DFT results

1. HfNbPtS6 (space group P3m1), +2% uniaxial strain along [11-20]: SCAN+rVV10 density of states within about 0.2 eV of the Fermi level 0.267 states/eV per atom
2. MnCoPd2Ni2 (space group P2/m): DFT (PBEsol) density of states within about 0.2 eV of the Fermi level 1.112 states/eV per atom, spin polarisation near the Fermi level -26.72 %, largest spin moment on one atom 3.226 μB